Computed values

subsurface interstitial B under the Rh(100) surface, 1.7 B atoms/nm², most stable site up to 2.15 Å deep by rev-vdW-DF2 (remark: this method missed its lab check on pure metals) => solution energy of boron with respect to gaseous BH3 less 3/2 H2 (exothermic negative) -1.25 eV, ΔE vs. B(ads) 1.09 eV
N incorporated interstitially just under the mixed Al–Ru termination of RuAl(110), N in its lowest-energy position at 2.15–4.3 Å depth, 1.3 atoms nm⁻² by rev-vdW-DF2 (remark: this method missed its lab check on pure metals) => solution energy of nitrogen with respect to gaseous NH3 less 3/2 H2 (exothermic negative) 1.16 eV, ΔE vs. N(ads) 1.26 eV
subsurface interstitial O under the Mo/Si-terminated tetragonal MoSi2(110) surface, 1.9 O atoms/nm², most stable site up to 2.15 Å deep by r²SCAN+rVV10 on rescaled rev-vdW-DF2 geometries (remark: the same calculation in rev-vdW-DF2 missed its lab check on pure metals; a host atom moved far off its site) => O absorption energy relative to H2O(g) − H2(g) (negative if exothermic) 1.42 eV, ΔE vs. O(ads) 2.46 eV
F at a subsurface interstitial site of Sc-terminated ScSi(010), axis convention c < a < b, Γ_F = 1.7 nm⁻², preferred site between 2.15 and 4.3 Å deep by BEEF-vdW on rescaled rev-vdW-DF2 geometries (remark: the same calculation in rev-vdW-DF2 missed its lab check on pure metals) => formation energy of absorbed fluorine from HF(g) with ½ H2(g) as byproduct (negative means exothermic) -0.48 eV, ΔE vs. F(ads) 1.82 eV